Calculated properties

With GGA-PBEsol, we obtain for tetragonal ZrMoN(100) surface in P4/nmm (11.2 Å thin film) an E_surf of 3.12 J/m^2. With vdW-DF2, we obtain for Co substituting for S in GaS in R-3m (1 in 14) a substitution energy E_sub of 3.57 eV. With LDA, we obtain for S substituting for Te (site 1 of 3) in rhombohedral Pt2Te3 in R-3m (16.7% S substitution) (remark: doubtful: it relaxed to a cell whose proportions differ from the given one's by over 8%) a mean density of states in a window of roughly ±0.4 eV centred on E_F of 0.350 states/eV per atom. With r²SCAN, we obtain for double perovskite La2ZnPtO6 (remark: doubtful) an average electron effective mass of 1.16 m0. Calculations on Ru2CuAl3 in P4/nmm with HSE12 yield a mean density of states in a window of roughly ±0.4 eV centred on E_F of 0.206 states/eV per atom. Calculations on monoclinic PdAu in C2/m with r²SCAN (remark: doubtful: the average over energy may be far from the value at the Fermi level itself, and can even change the other way) yield a mean density of states in a window of roughly ±0.4 eV centred on E_F of 0.857 states/eV per atom. Calculations on tetragonal IrCo8 in I4/mmm with r²SCAN (remark: without LO-TO splitting) yield an ω_max(Γ) of 279 cm-1. With HSE06, we obtain for a (110) thin film of YScCu (about 12 Å thick, orientation given in the ordered crystal's axes, with silver in place of the outermost copper) a mean density of states in a window of roughly ±0.2 eV centred on E_F of 0.977 states/eV per atom. With TM, we obtain for tetragonal NiAgCu2(100) surface in I4/mmm (5.6 Å thin film) a work function Φ of 4.68 eV. Calculations on tetragonal TiIrAl2(100) surface in I-4m2 (7.8 Å thin film) with r2SCAN+SOC yield a mean density of states in a window of roughly ±0.2 eV centred on E_F of 0.465 states/eV per atom. Calculations on tetragonal Zr4RhGe(100) surface in I422 (13.1 Å thin film) with SevenNet-0 (machine-learned potential) yield an E_surf of 1.94 J/m^2. Calculations on Li substituting for V in tetragonal zircon BiVO4 in I41/amd (25% Li) with GAM yield a calculated largest eigenvalue gap in the neighborhood of the Fermi level of 0.892 eV and a calculated ε(lowest unoccupied) − ε(highest occupied) of 0.892 eV.